First-principles data

With DFT-r2SCAN, we obtain for Mg6IrBi2 (P-62m, no. 189) a nearest-neighbour Mg–Ir distance of 2.70 Å and a nearest-neighbour Mg–Bi distance of 3.00 Å. With r²SCAN+rVV10, we obtain for BaCaAuTe3 (Cmcm, no. 63) a nearest-neighbour Au–Te distance of 2.75 Å, a nearest-neighbour Ca–Te distance of 3.10 Å and a nearest-neighbour Ba–Te distance of 3.49 Å.